formula  symmetry  case  method  remark  substitution energy [eV]
Ir$_3$InB  R$\bar{3}$m  Tl$_\text{In}$ center, 1 in 7  GAM  doubtful: it includes the strain energy of another functional's geometry  1.66
alpha-AgAlO$_2$  -  Hg$_\text{Ag}$ center, 1 in 7  r2SCAN  -  1.12